Computed values

HfCaNa₂Te₄ [P2/m, no. 10] / PET-MAD-S 1.6 (machine-learned potential) / lowest zone-center optical phonon frequency (negative if imaginary): 42.07 cm-1
ordered Mg₀.₅Cd₀.₂₅Zn₀.₂₅Te [Amm2, no. 38] / r²SCAN / lowest zone-center optical phonon frequency (negative if imaginary): 31.89 cm-1 / orientationally averaged electronic relative permittivity εr,∞: 6.177 / zero-frequency electronic refractive index (directional average): 2.485
ordered Ga₀.₅Al₀.₅As₀.₅Sb₀.₅ [R3m, no. 160] / GGA-PBEsol / lowest zone-center optical phonon frequency (negative if imaginary): 38.69 cm-1
Cu₂SrO₂ [I4₁/amd, no. 141], under uniaxial strain of +1.6% in the [110] direction, other dimensions fixed / r2SCAN+D4 / lowest zone-center optical phonon frequency (negative if imaginary): 56.99 cm-1 / zero-frequency electronic refractive index (directional average): 2.353
TaNaLi₂S₄ [P4̄2m, no. 111], +3% isotropic strain within the (001) plane / GGA-PBEsol / lowest zone-center optical phonon frequency (negative if imaginary): 63.08 cm-1 / orientationally averaged electronic relative permittivity εr,∞: 2.659 / zero-frequency electronic refractive index (directional average): 1.631 / optical anisotropy Δn (ne − no): -0.088
MgCdTe2 [P-4m2], +1.5% biaxial strain in the (001) plane / r²SCAN / lowest zone-center optical phonon frequency (negative if imaginary): 48.49 cm-1 / Tr(κL)/3 at 300 K: 6.626 W/mK / phonon thermal conductivity κph in the plane normal to c at 300 K: 6.975 W/mK / c-axis κ_lat at 300 K: 5.927 W/mK / mean phonon thermal conductivity κph at 300 K, excluding phonon-isotope scattering: 6.811 W/mK
ordered Mg₀.₈Zn₀.₂O [I4/mmm, no. 139], +2.4% isotropic strain within the (001) plane / GGA-PBEsol / lowest zone-center optical phonon frequency (negative if imaginary): 127.0 cm-1 / Tr(κL)/3 at 300 K: 13.19 W/mK / phonon thermal conductivity κph in the plane normal to c at 300 K: 13.66 W/mK / mean phonon thermal conductivity κph at 300 K, excluding phonon-isotope scattering: 13.50 W/mK
AlSb [P6₃/mmc, no. 194], +1% isotropic strain within the (0001) plane / MACE-MPA-0 (machine-learned potential) / lowest zone-center optical phonon frequency (negative if imaginary): 93.90 cm-1